Simulation summary

Task: estimate the DFT (PBEsol) result for PtNiSi in P63/mmc, no. 194 (pressure: 10 GPa).
Answer: density of states at the Fermi level 0.516 states/eV per atom

Task: estimate the DFT (PBEsol) result for RuCoPtSi6 in I4mm, no. 107.
Answer: density of states at the Fermi level 0.382 states/eV per atom

Q: What does SCAN give for FeMoPBi in P3m1 (+2.25% shear strain between [0001] and [1-100])?
A: The density of states at the Fermi level is 0.672 states/eV per atom, the mean Fermi velocity is 3.014 10⁵ m/s, the spin polarisation near the Fermi level is -53.13 % and the largest spin moment on one atom is 1.881 μB.

Task: estimate the DFT-LDA result for rock-salt vanadium carbide in Fm-3m, no. 225.
Answer: density of states at the Fermi level 0.538 states/eV per atom and mean Fermi velocity 4.846 10⁵ m/s